When AgBiBr$_{4}$ (#166) is calculated with PBE+D3(BJ), the volume per atom is 28.7 Å^3/atom. When K2IrMoO6 (P4/mmm) is calculated with DFT-PBE, the magnetic moment is 0.07 Bohr magnetons per atom. We ran WC on TaWCN (Pmm2) and found that its average DOS within approximately ±0.2 eV of the Fermi level is 0.094 states/eV per atom. When NaAgCl$_{2}$ (#123) is calculated with PBE0@PBE, the calculated minimum direct energy gap is 5.571 eV. We ran PBE+U on RbNi$_{2}$F$_{6}$ (#15) and found that its lattice parameter a is 10.30 Å, its b is 10.20 Å, its c is 7.206 Å and its lattice parameter β (conventional cell) is 134.3 °. When Cd$_{3}$S$_{2}$Se (#156) is calculated with DFT-PBE, the formation energy per atom is -0.66 eV/atom. When Pb$_{3}$SnS$_{2}$Te$_{2}$ (#123) is calculated with SCAN (remark: doubtful: it includes the strain energy of another functional's geometry), the formation energy per atom is -0.36 eV/atom. When HfGe3O8 (C2/m) (on the lattice of TiGe3O8) is calculated with mBJ, the electron band mass is 0.39 m₀.